DFT results

Within SCAN, orthorhombic tridymite (silica) in C222$_{1}$ (+2% biaxial strain in the (001) plane) (remark: doubtful) is found to have a hole effective mass m$_{h}$* harmonically averaged over directions of 2.671 m₀.

Hf$_{2}$N$_{2}$O in C2/c (-3% biaxial strain in the (001) plane) was studied in DFT-r2SCAN (remark: doubtful), where its hole effective mass m$_{h}$* harmonically averaged over directions equals 0.730 m₀ and its strain energy per atom equals 37.53 meV atom⁻¹.

MgZnO$_{2}$ in Cm (+3% biaxial strain in the (001) plane, other dimensions held) was studied in PBE+D3(BJ), where its hole effective mass m$_{h}$* harmonically averaged over directions equals 0.793 m₀.

Within revPBE, a sheet of In5GaTe2Se4 (-3% biaxial strain in its plane) is found to have a hole effective mass m$_{h}$* harmonically averaged over directions of 0.225 m₀.